r²SCAN+U and HSE06 run on Ca2TiWO6 (P21/c) finished: ε∞ = 8.03, lattice contribution to the permittivity ε_latt = 24.1, index of refraction (n) = 2.83, birefringence = 0.164, normal-incidence reflectivity from ε∞ = 0.229, electronic polarisability = 19.4 Å³ per formula unit
DFT-HSE06 run on CaAu2S2 (I41/amd) finished: ε∞ = 6.53, index of refraction (n) = 2.56, birefringence = 0.039, normal-incidence reflectivity from ε∞ = 0.191, electronic polarisability = 17.3 Å³ per formula unit
DFT-r2SCAN run on BaSr2O3 (P-3m1, #164) finished: distance between the nearest strontium and oxygen atoms = 2.61 Å, distance between the nearest barium and oxygen atoms = 2.72 Å
DFT-r2SCAN run on SiC (P3m1, #156) finished: rms displacement of Si along c at 298 K = 0.049 Å, r.m.s. amplitude of thermal vibration of Si transverse to the c-axis at T = 298 K = 0.049 Å, rms displacement of C along c at 298 K = 0.054 Å, r.m.s. amplitude of thermal vibration of C transverse to the c-axis at T = 298 K = 0.054 Å
r²SCAN+rVV10 and PBEsol+U run on MnZrSe3 (P21/m) finished: ε∞ = 14.8, lattice contribution to the permittivity ε_latt = 25.0, index of refraction (n) = 3.85, birefringence = 0.755, normal-incidence reflectivity from ε∞ = 0.346, electronic polarisability = 22.9 Å³ per formula unit
HSE06 with spin–orbit coupling run on InSbTe3 (R3m, #160) finished: S_undoped(300 K) = -89 μV/K, S_undoped(600 K) = -94 μV/K, S_undoped(900 K) = -84 μV/K
r²SCAN+U run on double perovskite CaMnTi2O6 (P4_2mc, #105) (remark: without LO-TO splitting) finished: top zone-centre optical mode = 791 cm^-1
r²SCAN+rVV10 run on SbBO3 (P21/c), at 300 K finished: lattice heat conductivity = 2.0 W/(m K), lattice thermal conductivity κ_pure of isotopically pure material = 2.0 W/(m K), lattice thermal conductivity including grain-boundary scattering (100 nm grains) = 1.7 W/(m K), phonon thermal diffusivity = 0.95 mm²/s, volumetric specific heat at constant volume = 2.09 MJ/(m³ K), heat-capacity-weighted relative anharmonic linewidth (% of phonon frequency) = 3.5